Simulation summary

monoclinic Cu2CdIn2Se5 in No. 8; PBEsol; formation energy -0.4 eV per atom
orthorhombic Y3Ir (100) surface in No. 62, slab thickness = 10.7 Å; r2SCAN; avg. NN distance r_NN 2.763 angstrom; slab thickness between the outermost nuclei 9.951 angstrom; min. internuclear distance 2.614 angstrom
CaCu6O8 in Fm-3m, Fe substituting for Cu, 1 in 24; LDA; DOS within ~0.4 eV of E_F 0.515 states/eV per atom; spin polarization P close to the Fermi level -3.88 %; M_tot per cell 2.513 Bohr magnetons; highest spin magnetic moment among all atomic sites 2.322 Bohr magnetons
monoclinic YSc4In3N8 in No. 6, C dopant on a N site (CN) (site 5 of 8), sublattice concentration 1/16; HSE06; computed largest energy gap near the Fermi level 1.754 eV; computed HOMO-LUMO energy gap ΔE_HL 0.000 eV